According to HSE06, substitutional Cu (CuC) in cubic diamond (C) (charge -1, spin 1, about C2v symmetry, nucleus: C with 4 C at 1.53 to 1.55 Å, 3.86 Å from the atom with the most spin, mean of 4 alike) has a principal ¹³C hyperfine value (smallest in size) of 7.10 MHz, a principal ¹³C hyperfine value (middle in size) of 7.18 MHz, a principal ¹³C hyperfine value (largest in size) of 10.5 MHz and a core-polarization part of the isotropic ¹³C hyperfine coupling of -0.89 MHz.

According to HSE06, a vacancy–Ge defect pair (VC–GeSi) in 4H-CSi [P6₃mc, hexagonal] (4H polytype, charge +1, spin 1/2, on the hexagonal site of Si and the quasi-cubic site of C, about Cs symmetry, nucleus: C with 4 Si at 1.86 to 1.89 Å, 1.86 Å from the atom with the most spin, mean of 2 alike) has a principal ¹³C hyperfine value (smallest in size) of 12.5 MHz, a principal ¹³C hyperfine value (middle in size) of 12.8 MHz, a principal ¹³C hyperfine value (largest in size) of 20.2 MHz and a core-polarization part of the isotropic ¹³C hyperfine coupling of -2.04 MHz.